DFT results

MGGAC run on Sb2 Sc1 Y1 [Pmmn, No. 59], (010)-oriented surface, 12.0 Å thick film finished: vacuum work function = 4.2 eV
r2SCAN+SOC run on As1 Hf1 Rh1 [Pnma, No. 62], (001)-oriented surface, 11.3 Å thick film finished: vacuum work function = 4.0 eV
r2SCAN meta-GGA run on Ti5Sn [Cmmm], (100) surface, 4.0 Å film finished: vacuum work function = 3.8 eV
r2SCAN meta-GGA run on As2 La4 S1 Te1 [Imma, No. 74], (110)-oriented surface, 15.3 Å thick film finished: vacuum work function = 2.7 eV
v2-sregTM run on C2 Cr1 Ta1 [P4/mmm, No. 123], (110)-oriented surface, 6.5 Å thick film finished: vacuum work function = 4.0 eV
GGA-PBEsol run on Ag1 La2 Si3 [P6̄m2, No. 187], (112̄0)-oriented surface, 4.2 Å thick film finished: vacuum work function = 3.5 eV
GGA-PBEsol run on Mo1 Nb5 [P4/mmm, No. 123], (110)-oriented surface, 6.9 Å thick film finished: vacuum work function = 4.7 eV
r2SCAN meta-GGA run on SrNiAl2 [Cmcm], (001) surface, 10.7 Å film finished: vacuum work function = 3.8 eV